- Zn2Sn2As3N (C2), electrons: r2SCAN + SOC (remark: The undoped crystal's own electrons and holes change the coefficient by 10 μV/K or more up to 10¹⁸ per cm³ at 300 K, up to 10¹⁹ at 600 K and up to 10¹⁹ at 900 K, and the second set's often at heavier doping and lower temperature too. Those values hang on the gap, and on giving electrons and holes the same relaxation time. r2SCAN usually makes a gap too narrow. HSE06 gives these bands a gap of 0.27 eV) 600 K Seebeck coefficient when doped to 1e+18 carriers per cubic centimeter -53 μV/K, 600 K Seebeck coefficient when doped to 1e+19 carriers per cubic centimeter -82 μV/K
- ZrMo2O8 (Pmn21), hole transport: HSE06 + SOC 600 K Seebeck coefficient when doped to 1e+18 carriers per cubic centimeter 779 μV/K, 600 K Seebeck coefficient when doped to 1e+19 carriers per cubic centimeter 581 μV/K, 600 K Seebeck coefficient when doped to 1e+20 carriers per cubic centimeter 382 μV/K, 600 K Seebeck coefficient when doped to 1e+21 carriers per cubic centimeter 187 μV/K
- Cu3PSe3S (Cm), conduction-band electrons: r2SCAN + SOC (remark: The undoped crystal's own electrons and holes change the coefficient by 10 μV/K or more up to 10¹⁸ per cm³ at 600 K and up to 10¹⁹ at 900 K, and the second set's often at heavier doping and lower temperature too. Those values hang on the gap, and on giving electrons and holes the same relaxation time. r2SCAN usually makes a gap too narrow. HSE06 gives these bands a gap of 1.10 eV) 600 K Seebeck coefficient when doped to 1e+18 carriers per cubic centimeter -244 μV/K, 600 K Seebeck coefficient when doped to 1e+19 carriers per cubic centimeter -325 μV/K, 600 K Seebeck coefficient when doped to 1e+20 carriers per cubic centimeter -170 μV/K, 600 K Seebeck coefficient when doped to 1e+21 carriers per cubic centimeter -79 μV/K
- SrSnS3 (Pnma), hole transport: r2SCAN + SOC (remark: The undoped crystal's own electrons and holes change the coefficient by 10 μV/K or more up to 10¹⁸ per cm³ at 900 K, and the second set's often at heavier doping and lower temperature too. Those values hang on the gap, and on giving electrons and holes the same relaxation time. r2SCAN usually makes a gap too narrow. HSE06 gives these bands a gap of 1.61 eV) 600 K Seebeck coefficient when doped to 1e+18 carriers per cubic centimeter 686 μV/K, 600 K Seebeck coefficient when doped to 1e+19 carriers per cubic centimeter 488 μV/K, 600 K Seebeck coefficient when doped to 1e+20 carriers per cubic centimeter 290 μV/K, 600 K Seebeck coefficient when doped to 1e+21 carriers per cubic centimeter 102 μV/K
- VSbO5 (C2/c), conduction-band electrons: HSE06 + SOC 600 K Seebeck coefficient when doped to 1e+18 carriers per cubic centimeter -610 μV/K, 600 K Seebeck coefficient when doped to 1e+19 carriers per cubic centimeter -412 μV/K, 600 K Seebeck coefficient when doped to 1e+20 carriers per cubic centimeter -221 μV/K, 600 K Seebeck coefficient when doped to 1e+21 carriers per cubic centimeter -72 μV/K
- Al2GeTe (I-42d), holes: r2SCAN + SOC 600 K Seebeck coefficient when doped to 1e+18 carriers per cubic centimeter 586 μV/K, 600 K Seebeck coefficient when doped to 1e+19 carriers per cubic centimeter 392 μV/K, 600 K Seebeck coefficient when doped to 1e+20 carriers per cubic centimeter 218 μV/K, 600 K Seebeck coefficient when doped to 1e+21 carriers per cubic centimeter 89 μV/K
- Sr3CaSn4O12 (Pm), conduction-band electrons: HSE06 + SOC 600 K Seebeck coefficient when doped to 1e+18 carriers per cubic centimeter -450 μV/K, 600 K Seebeck coefficient when doped to 1e+19 carriers per cubic centimeter -256 μV/K, 600 K Seebeck coefficient when doped to 1e+20 carriers per cubic centimeter -95 μV/K
- monoclinic ErNbO4, conduction-band electrons: r2SCAN + SOC 600 K Seebeck coefficient when doped to 1e+18 carriers per cubic centimeter -767 μV/K, 600 K Seebeck coefficient when doped to 1e+19 carriers per cubic centimeter -569 μV/K, 600 K Seebeck coefficient when doped to 1e+20 carriers per cubic centimeter -372 μV/K, 600 K Seebeck coefficient when doped to 1e+21 carriers per cubic centimeter -187 μV/K